DFT results

With PBEsol, we obtain for MgGaAlS3Se in Cc a CBM effective mass of 0.22 m0.
With PBEsol+SOC, we obtain for GdCuF6 in R-3m (remark: doubtful: the gap is so narrow that the bands may be inverted) a CBM effective mass of 1.07 m0.
With PBEsol+D3, we obtain for C5H5BrClN in Pca21 (remark: doubtful) a CBM effective mass of 4.93 m0.
With vdW-DF-C09, we obtain for rhombohedral boron nitride (+3% shear strain between [1-100] and [11-20]) a CBM effective mass of 0.50 m0.
Calculations on Li$_5$HF$_4$ in R$\bar{3}$m (+4.5% biaxial strain in the (0001) plane, other dimensions held) with PBEsol yield a CBM effective mass of 0.74 m0.
Calculations on K2NiF4-type dicalcium germanate in I4/mmm with LDA yield a CBM effective mass of 0.46 m0.
Calculations on W$_2$S$_3$Se in Cm (-1.2% biaxial strain in the (100) plane) with GFN1-xTB (tight binding) (remark: doubtful: it relaxed to a cell whose proportions differ from the given one's by over 8%) yield a CBM effective mass of 0.62 m0.
With PBEsol, we obtain for Si$_2$ZrGeO$_8$ in I$\bar{4}$2m a CBM effective mass of 0.36 m0.
With PBEsol, we obtain for Ga$_3$Al$_2$P$_4$As in R3m a CBM effective mass of 0.35 m0.
Calculations on Li$_{12}$As$_2$BiP in Imm2 with PBEsol+D3(BJ) (remark: doubtful: the gap is so narrow that the bands may be inverted) yield a CBM effective mass of 0.28 m0.
Calculations on the barium strontium titanium oxide Ba$_2$SrTi$_3$O$_9$ in Cm (+1.5% shear strain between [001] and [100]) with r2SCAN yield a CBM effective mass of 0.81 m0.
Calculations on C$_{10}$Br$_8$N$_2$ in P2$_1$/c with rVV10 yield a CBM effective mass of 2.02 m0.
When Kr (solid, Fm-3m) is measured, the electron mass is 0.5 m_e (from Wannier series of methyl iodide impurity, impurity absorption spectra). Calculations on krypton in Fm$\bar{3}$m with HSE06+D3 yield a CBM effective mass of 0.52 m0.
Calculations on SrZnYTaO6 in F-43m with PBEsol+SOC yield a CBM effective mass of 0.73 m0.
Calculations on Pb$_4$CdS$_3$Se$_2$ in I4mm with r2SCAN yield a CBM effective mass of 0.21 m0.
With r2SCAN, we obtain for Y3GaO6 in Cmc21 (-1% biaxial strain in the (001) plane) a CBM effective mass of 0.48 m0.